DFT results

[r2SCAN] AsCa2O7P (Cm): hole effective mass along the b axis = 3.6 m_0, effective hole mass along a direction tilted 3° from the normal to the a–b plane = 3.6 m_0, hole eff. mass (3° from a) = 16 m_0